First-principles data

rutile TiO2 ((100) film at 0% biaxial strain, space group P42/mnm, the ideal rutile cell's axes) was studied in DFT-LDA (remark: the same calculation in r2SCAN+rVV10 missed its lab check; r2SCAN+rVV10 missed a lab check of how strain shifts anatase's soft mode; undoped rutile TiO2 comes out much too soft), where its soft-mode frequency along a equals 130 cm-1, its soft-mode frequency along b equals 129 cm-1, its soft-mode frequency along c equals 123 cm-1, its soft-mode share of the ionic permittivity along a equals 0.97, its soft-mode share of the ionic permittivity along b equals 0.97 and its soft-mode share of the ionic permittivity along c equals 1.
Within ωB97M(2) with measured sublimation enthalpies, the reaction Rh(Me-amd)(CO)2(g) + 9/4 O2(g) → Rh(s) + 2 CO2(g) + 2 HCN(g) + 2 CO(g) + 3 H2(g) + 1/2 H2O(g) (Me-amd: N,N'-dimethylacetamidinate) (remark: the same calculation in ωB97M-V missed its lab check) is found to have a reaction enthalpy at 298 K of -6.17 eV.
An O atom (neighbours Ga at 1.88 Å (which has 3 O), Zn at 2.07 Å (4 O), Zn at 2.08 Å (4 O), In at 2.20 Å (5 O); 2.66 Å from the defect) at an O vacancy (charge +1; the missing O was bonded to 1 In, 1 Ga and 2 Zn; nearest metals Ga at 1.8 Å, In at 2.0 Å, Zn at 2.1 Å, Zn at 2.1 Å and Zn at 3.5 Å) in amorphous In-Ga-Zn-O (In:Ga:Zn = 1:3:6) was studied in r2SCAN meta-GGA (remark: a learned potential made the glass; this form is never the stable one in HSE06), where its net s spin on the atom (in its PAW sphere) equals 0.008 electrons and its net p spin on the atom (in its PAW sphere) equals 0.056 electrons.
Within rev-vdW-DF2//r²SCAN+rVV10, the removal of one surface atom as RuO4(g) on initially bare Ru(10-10), after adsorbing 17.4 O per nm² (0.92 nm² cell) (remark: not checked against measurements; a rebuilt layer, which a real surface needn't reach; an upper bound; r2SCAN+rVV10's magnetism here may be an artefact) is found to have a removal energy (at the easiest site found, with any ligands taken from the surface) of 5.28 eV.
An O atom (bonded to 3 Ga; 3.07 Å from the defect) at interstitial H (charge -1; as a hydroxyl; nearest metals Ga at 2.4 Å, Ga at 2.5 Å, Ga at 2.5 Å, Ga at 2.8 Å and In at 2.9 Å) in amorphous ternary oxide containing indium and gallium in a mole ratio of 1 to 1 was studied in HSE06 on r²SCAN geometries (remark: such values missed their lab check; a learned potential made the glass; it may ionize in a larger cell; metals trap two of the electrons, and in HSE06 such forms are almost never as stable as charge +1; includes a lasting rearrangement of the glass), where its quadrupole coupling C_Q of ¹⁷O equals 4.63 MHz.
A Zn atom (bonded to 4 O; 3.97 Å from the defect) at an O vacancy holding one H (charge +1; as H on metal; the missing O was bonded to 4 Zn; nearest metals Zn at 1.7 Å, Zn at 2.1 Å, Zn at 2.7 Å, Zn at 2.7 Å and Ga at 3.2 Å) in amorphous ternary oxide containing gallium and zinc in a mole ratio of 1 to 5 was studied in HSE06 on r²SCAN geometries (remark: such values missed their lab check; a learned potential made the glass), where its quadrupole coupling C_Q of ⁶⁷Zn equals -29.2 MHz.
Within LDA on r²SCAN+rVV10 geometries, a zero-bias junction of w-Al0.67Sc0.33N(0001) with N-terminated NbN(111) on both sides (8-cation-layer film, minority cations ordered in zigzag chains, NaCl-type NbN electrodes strained to the film's lattice, monodomain, sharp interfaces) (remark: not checked against measurements; the electrode is strained by up to 5.0%; an electrode reconstructed) is found to have an out-of-plane electric field in the film (negative if it opposes the polarization) of -0.7 MV/cm.
Within RPA+rSE@PBEsol//r²SCAN+rVV10, AlMe2Cl adsorbed on 4H-SiC(0001), with one H on each top Si atom (adsorbed without dissociation, 1.02/nm²) (remark: not checked against measurements; counts from the monomer, though the vapour can be largely dimers) is found to have an adsorption energy (negative if bound) of -0.35 eV.